First-principles data

compound; symmetry; system; functional; remark; result
sulvanite-type Cu3TaTe4; -; carriers: holes; a model fitted to full electron-phonon transport (PBEsol, on bands fitted to HSE06's, with spin-orbit coupling); -; highest direction-averaged hole power factor (PF), modeled by a fit to full matrix elements 46 μW/(cm K²)
Au2Zn3; #139; -; r2SCAN meta-GGA; -; "elastic shear modulus 20 GPa; Young's modulus (Y) 58 GPa"
Zr3Se4; #65; -; r2SCAN+rVV10; -; "width of the photon-energy range with indefinite permittivity 0.00 eV; C* 26; CIE L* 66; CIE a* 16; CIELAB b* 20; smallest principal plasma frequency ħω_p 4.06 eV"
ErCoSi; #62; -; r2SCAN meta-GGA; 4f moments left out; net magnetization 0.00 μB per atom
Na2Pd5P3; #15; -; r2SCAN meta-GGA; -; ΔE_f -0.53 eV atom⁻¹
Fe3WO6; P1; double counting: following, bands: pbesol, kelvin: 600, wavelength: 633; PBEsol+DMFT at 600 K with no U on the anions, paramagnetic, at long wavelengths; -; long-wavelength refractive index from DMFT 2.42
InAsS; Pnma; -; r2SCAN+rVV10; -; bulk modulus B_0 23 GPa
ScHf2N3; Immm; -; phonons alone in r2SCAN, at 300 K; -; r2SCAN electron mean free path at 300 K 8.0 nm
Ra4Ba4PtHf7O24; #156; -; r2SCAN+rVV10; -; ΔE_f -3.42 eV atom⁻¹
MgVN2; #166; -; DFT (PBEsol); the magnetic order is undecided; net magnetization 0.09 μB per atom
La2Ni2O5; #15; -; r2SCAN+U; -; "elastic shear modulus 41 GPa; Young's modulus (Y) 111 GPa"
Ca2Ni9Al8; R-3m; -; r2SCAN meta-GGA; -; "mass density 5.25 g/cm^3; energy above the convex hull of competing phases 46 meV/atom; cohesive energy of the solid 4.47 eV atom⁻¹; total density of states (TDOS) at E_F 0.47 per eV per atom"